DFT results

rhombohedral (S$_6$)(As$_4$O$_6$) (R$\bar{3}$m), (10$\bar{1}$4) slab by r²SCAN+rVV10 => surface energy 0.13 J m⁻²
LiAuGe2Cl6 (R-3), (01-12) surface by r²SCAN => surface energy 0.04 J m⁻²
cubic Mg$_6$PdO$_8$ (Fm$\bar{3}$m), (100) slab by r²SCAN => surface energy 1.22 J m⁻²
cubic PaCoPb (F$\bar{4}$3m), (110) slab, spin polarisation off by r²SCAN => surface energy 1.22 J m⁻²
VSe (P63/mmc), (21-30) surface by r²SCAN (remark: may be polar) => surface energy 1.41 J m⁻²
monoclinic Pb$_2$In$_2$S$_5$ (C2/m), (100) slab by r²SCAN => surface energy 0.23 J m⁻²
monoclinic zinc diarsenide, (120) slab by r²SCAN (remark: perhaps lowered by a distortion) => surface energy 0.57 J m⁻²
orthorhombic ordered In$_{0.8}$Ga$_{0.2}$N (Pna2$_1$), (130) slab by r²SCAN+rVV10 => surface energy 1.78 J m⁻²